When the gas-phase reaction Si(CH3)3(N(CH3)2) + HOSiH2OSiH2OH → Si(CH3)3(OSiH2OSiH2OH) + HN(CH3)2 (second reactant: a molecular model of a pair of neighbouring silanols; surface modeled: silica) is calculated with ωB97X-D3(BJ), the Mayer bond order between the newly bonded H and N atoms in the second product is 0.98.